First-principles data

We ran DFT (r2SCAN) on NaLiMnSe₂ [P3m1] and found that its density-of-states mass of the electrons is 5.21 mₑ, its electron mass in the lightest direction is 1.29 mₑ, its electron mass in the heaviest direction is 41.02 mₑ, its electrons' distance to the next band at their edge is 0.19 eV, its density-of-states mass of the holes is 2.14 mₑ and its hole mass in the lightest direction is 0.89 mₑ.